With r2SCAN+rVV10 with HSE06 band edges, we obtain for Cmcm InPO4(001) on Fm-3m K2SiF6(110) a VBM of the film relative to the substrate of 3.24 eV and a CBM of the film relative to the substrate of -2.43 eV. Calculations on AlN(10-10) covered by ErBi with r2SCAN with HSE06 band edges (remark: this method failed its lab check; 4f levels left out) yield a φBn of 2.23 eV and a φBp of 3.38 eV.